Calculated properties

InGaZnO4 (P2/m), interstitial F, Ga and Zn ordered in rows, charge 0, spin 1/2, about Cs symmetry, nucleus: O with 1 Ga at 1.90 Å and 2 Zn at 1.99 Å, 2.22 Å from the atom with the most spin
functional: r2SCAN on HSE06 geometries
¹⁷O quadrupolar coupling constant CQ: -4.92 MHz
site spin magnetisation (Voronoi-cell integration): 0.396 electrons

(101) face of alpha-cristobalite SiO2 with 2.4 O-bound trimethylsilyl groups and 2.4 OH groups per square nanometre, Cl atom (in BCl2; bonded to B; one of 2 alike) of reacted BCl3 (split into CH3BCl2 (with CH3 from the slab, with no bond to the surface) and Cl (on Si)), adsorbed at a surface density of 0.61 × 10¹⁴ per cm²
functional: r2SCAN ΔSCF on r2SCAN+rVV10 geometries
remark: its lab check passed, but had no case like this; one of several forms of this termination; other products may be lower
Cl 2p3/2 XPS binding energy referred to the vacuum level of the surface before adsorption and calibrated to a single measured peak: 205.07 eV

ruthenium (Ru) (Fm-3m, #225), tensile loading in the [111] direction, uniaxial stress state
functional: r²SCAN
remark: past the first instability in r2SCAN
ε_trans (⊥ load, ⊥ [1-10]) at ε_axial = +20%: -2.7 %
ε_trans (⊥ load, ⊥ [1-10]) at ε_axial = +22.5%: -3.0 %
ε_trans (⊥ load, ⊥ [1-10]) at ε_axial = +25%: -3.3 %

m-hafnium oxide, N_{i}, total magnetic moment 0 μB for q = +1 and 1 μB for q = 0, metastable configuration at q = 0
functional: r²SCAN
remark: such values missed their lab check
Franck–Condon shift dFC in charge state +1, from the geometry of charge state 0: 1.53 eV

clean Si(100)-p(2×2) with buckled dimers, surface Si atom (bonded to 3 Si, and to O of the adsorbate; 0.2 Å below the adsorbate-free surface's top heavy atom) beside reacted SiMe3(OMe) (split into C3H9OSi (on Si) and CH3 (on Si)), adsorbed at a surface density of 0.85 × 10¹⁴ per cm²
functional: r2SCAN on r2SCAN+rVV10 geometries
remark: other products may be lower
initial-state Bader charge of Si (no core hole): 0.94 e
q_Bader(Si) with the core hole (hole charge included): -0.17 e